compound; symmetry; method; result
Cs3Ag2AcF9; P-3m1; DFT-HSE06; "maximum magnitude of the atomic-sphere moment μ(Ag) 0.34 Bohr magnetons; maximum magnitude of the atomic-sphere moment μ(F) 0.18 Bohr magnetons"
MgIn8Sn2; P4/mmm; DFT-r2SCAN; E_above_hull 109 meV atom⁻¹